GGA-PBEsol predicts that Hf3Nb3CoSb2 (hafnium niobium cobalt antimonide) [P-62m] has an elastic stiffness coefficient c33 of 231.4 GPa, an elastic stiffness coefficient c44 of 82.04 GPa, an ω_max(Γ) of the simulation cell of 234.1 cm-1, a Poisson's ratio (Voigt–Reuss–Hill average) of 0.300, a longitudinal sound velocity vl (polycrystalline) of 4.824 km s⁻¹ and a shear sound speed (polycrystalline) of 2.577 km s⁻¹.
LDA predicts that the (11-20) surface of LuAgTe2 [P-3m1] (10.6 Å film) has an electron affinity (EA) of 4.44 eV.
mBJ predicts that Ir4Bi3AsS4 [R3] has a hole effective mass mh* harmonically averaged over directions of 0.472 m_0.
GGA-PBEsol predicts that the (001) surface of Nb2VAu2 [I4/mmm] (15.2 Å film) has a WF of 4.91 eV.
r2SCAN+D3(BJ)-ATM+SOC gives the (11-20) surface of CaHg2 [P6/mmm] (4.9 Å film) (remark: doubtful) an electronic DOS in a window of about ±0.2 eV centered on the Fermi energy of 0.755 states/eV per atom.
TM predicts that Ta2MoCo9 [P-3m1] has an electronic DOS in a window of about ±0.4 eV centered on the Fermi energy of 0.844 states/eV per atom.
HSE06 predicts that a neutral lanthanum vacancy (next to 1 Ge and 5 Se) in La5GeSe4 [I4/m] (30-atom host supercell, chemical potentials taken from the elemental phases) (remark: doubtful: it includes the strain energy of another functional's geometry) has a formation energy of 2.74 eV.
r²SCAN gives oxygen replacing sulfur in a sheet of BiSF (14.3% O doping) (remark: doubtful) an ionization potential of 7.26 eV.
r²SCAN predicts that Ge5Si2C9 [Pm] (remark: doubtful: it includes the strain energy of another functional's geometry) has an E_f of 0.76 eV per atom.
LDA gives mercury replacing zinc (site 5 of 6) in Zn6STe5 [Pm] (1 out of 12) a substitutional energy of 0.80 eV.
HSE06 gives the (100) facet of Fe-Ir compound Fe3Ir [Pmmn] (d_slab = 6.0 Å) (remark: doubtful: the result may owe much to the strain of another method's geometry) a WF of 4.89 eV.
HSEsol predicts that a (11-20) surface slab of NaAcTe2 (sodium actinium telluride) (t_film ≈ 9 Å, surface ∥ parent {110}_cubic, outermost Ac → Bi) has a theoretical min. direct gap of 1.807 eV.
PET-OMat-S (machine-learned potential) predicts that a neutral Hf vacancy in half-Heusler HfRhAs [F-43m] (24-atom cell, from the pure elements) has a formation energy of 3.89 eV.
r2SCAN+rVV10 gives NiCu2GeO5 [C2/m] (remark: doubtful: it includes the strain energy of another functional's geometry) an E_f of -1.19 eV per atom.
r²SCAN predicts that the Ru-Co-Ni compound Ru3Co2Ni [P3m1] (remark: without LO-TO splitting) has a maximum zone-center phonon frequency (no LO-TO splitting) of 294 cm-1.
r²SCAN gives the neutral fluorine interstitial in K3Ta2NbO9 (potassium tantalum niobium oxide) [Cmmm] (30-atom supercell) a largest atomic shift in the host crystal of 0.804 Å.
MACE-MPA-0 (machine-learned potential) gives the (100) facet of GdRuSi (gadolinium ruthenium silicide) [P4/nmm] (d_slab = 10.4 Å) a surface energy σ of 1.60 J m-2.
r²SCAN predicts that arsenic replacing chromium in C15 Cr2Nb [Fd-3m] (1 out of 16) has an electronic DOS in a window of about ±0.4 eV centered on the Fermi energy of 0.912 states/eV per atom.
HSE06 predicts that a neutral silver-on-nickel antisite (site 1 of 3) in La2Ni4AgP3 (lanthanum nickel silver phosphide) [P-4m2] (30-atom supercell) has an electronic DOS in a window of about ±0.4 eV centered on the Fermi energy of 0.300 states/eV per atom.
HSE06 gives Sr2SiGeF2 [Cm] a mass density of 4.223 g/cm³, an average nearest-neighbour interatomic distance of 2.504 Å, a mean nearest-neighbour (NN) distance of germanium for a coordination number of 3 of 2.513 Å and a mean nearest-neighbour (NN) distance of silicon for a coordination number of 3 of 2.513 Å.
GGA-PBEsol predicts that a neutral iridium-on-rhodium antisite (next to 2 Ir and 10 Rh) in Ir-Rh compound IrRh3 [Pmmm] (32-atom supercell) has an electronic DOS in a window of about ±0.4 eV centered on the Fermi energy of 1.196 states/eV per atom.
HSE06 predicts that gallium replacing germanium in a sheet of Ge2PtSe2Te2 (1 out of 10) has a theoretical largest eigenvalue gap in the neighborhood of the Fermi level of 0.930 eV and a maximum atom-resolved spin moment of 0.103 μB.
HISS gives the (100) Si7C surface [I-42m] (d_slab = 10.3 Å) a theoretical min. direct gap of 0.733 eV.
GGA-PBEsol gives the Sr-Pt-In compound SrPt2In2 [C2/m] a theoretical band-gap energy of 0.00 eV.
HSE06 gives a neutral tellurium vacancy (3-fold site) in CsMnTe2 (cesium manganese telluride) [P-1] (32-atom supercell) (remark: doubtful: the moment doesn't fit the electron count, so bands are partly filled on this k-mesh) a theoretical largest eigenvalue gap in the neighborhood of the Fermi level of 0.506 eV, a theoretical electronic gap between occupied and empty levels of 0.000 eV, a net μ_spin per cell of 1 μB and a maximum atom-resolved spin moment of 4.398 μB.
r²SCAN predicts that the (0001) facet of TiGe2 (titanium germanide) [P6222] (d_slab = 11.3 Å) has a WF of 4.10 eV.
SevenNet-l3i5 (machine-learned potential) predicts that the (100) layered perovskite RuSr2O4 surface [I4/mmm] (d_slab = 3.8 Å) has a surface energy σ of 0.75 J m-2.
vdW-DF-cx gives a neutral silicon vacancy in B2 OsSi (Si-rich case, periodic cell with 32 atoms) (remark: doubtful: it includes the strain energy of another functional's geometry) a formation energy of 2.00 eV.
r²SCAN gives Ga2Al [P4/mmm] an a-axis lattice constant of 2.890 Å and a lattice parameter c of 6.354 Å.
HSE06 gives a neutral Te vacancy (next to 1 Cd and 5 Sn) in CdSn4Te5 [I4/mmm] (50-atom cell) an electronic DOS in a window of about ±0.4 eV centered on the Fermi energy of 0.134 states/eV per atom.
HSE06 gives phosphorus replacing carbon (site 1 of 6) in Mo2Hf2C3Si [P3m1] (5.56% P doping) an electronic DOS in a window of about ±0.4 eV centered on the Fermi energy of 0.289 states/eV per atom.
r²SCAN gives boron replacing zinc (site 2 of 3) in ZnCdSSe [Pmm2] (1 out of 6) an a-axis lattice constant of 4.000 Å, a unit-cell edge length b of 4.089 Å, a lattice parameter c of 17.06 Å, an average nearest-neighbor distance at the 4-coordinate dopant site of 1.971 Å and a volume change per atom of -2.751 %.